Calculated properties

compound; symmetry; system; method; result
lanthanum aluminum lutetium oxide La2AlLuO6; Pm, No. 6; +1% uniaxial strain along [001]; DFT-PBEsol; "maximum first-shell O–neighbour separation r_max 2.457 Å; mean transverse strain ε_trans -0.314 %"
H-type lanthanum disilicate; P-1, No. 2; +1.6% uniaxial strain along [010]; DFT (r2SCAN); "maximum first-shell O–neighbour separation r_max 1.671 Å; mean transverse strain ε_trans -0.237 %"
red lead (Pb3O4); Pbam, No. 55; +1% uniaxial strain along [100]; hybrid DFT (HSE06); maximum first-shell O–neighbour separation r_max 2.493 Å
C8H8N18O8; P-1, No. 2; +1% biaxial strain in the (001) plane; HSE06+D3; "maximum first-shell O–neighbour separation r_max 1.225 Å; lattice strain perpendicular to the (001) planes -0.497 %"
α-oxygen; C2/m, No. 12; -3% biaxial strain in the (100) plane; rVV10; "maximum first-shell O–neighbour separation r_max 1.228 Å; lattice strain perpendicular to the (100) planes 2.966 %"
AsOFCl2; P21/c, No. 14; at 2 GPa; r2SCAN+D3(BJ); "maximum first-shell O–neighbour separation r_max 1.618 Å; volume change -11.94 %"
KO; Cmce; +1.5% uniaxial strain along [100]; hybrid DFT (HSE06); "maximum first-shell O–neighbour separation r_max 1.493 Å; mean transverse strain ε_trans -0.433 %"
strontium lead hafnium oxide SrPbHf2O6; Imm2, No. 44; +0.75% biaxial strain in the (100) plane; hybrid DFT (HSE06); "maximum first-shell O–neighbour separation r_max 2.089 Å; lattice strain perpendicular to the (100) planes -0.482 %"
Ba4AgAuO6; Cmcm; at 20 GPa; DFT (r2SCAN); "maximum first-shell O–neighbour separation r_max 2.078 Å; volume change -16.25 %"
PbHfO3; Ima2; -; hybrid DFT (HSE06); maximum first-shell O–neighbour separation r_max 2.516 Å
Bi2WO6; Aea2; -3% biaxial strain in the (001) plane; hybrid DFT (HSE06); "maximum first-shell O–neighbour separation r_max 2.806 Å; lattice strain perpendicular to the (001) planes 1.087 %"
barium gallium oxide BaGa4O7; Pmn21, No. 31; -; hybrid DFT (HSE06); maximum first-shell O–neighbour separation r_max 1.892 Å